r2SCAN run on low-density non-crystalline InGaZnO₄ (mass density 4.75 g/cm³), 24 In atoms, defect-free, quenched sample 6 (remark: such values missed their lab check, which had only other elements; a learned potential made the glass) finished: mean size of the quadrupole coupling C_Q of ¹¹⁵In (over all) = 219 MHz, mean size of the quadrupole coupling C_Q of ¹¹⁵In (over the 3 bonded to 4 O) = 213 MHz, mean size of the quadrupole coupling C_Q of ¹¹⁵In (over the 16 bonded to 5 O) = 214 MHz, mean size of the quadrupole coupling C_Q of ¹¹⁵In (over the 5 bonded to 6 O) = 241 MHz